At the r2SCAN level, the Sb$_\text{Al}$ defect in ordered Ga$_{0.875}$Al$_{0.125}$As in F$\bar{4}$3m (ordered phase of the alloy) shows a d$_{NN}$(Sb–As) at q = 0 of 2.69 Å and a distance of the Sb atom from the lattice site, charge 0 of 0.50 Å.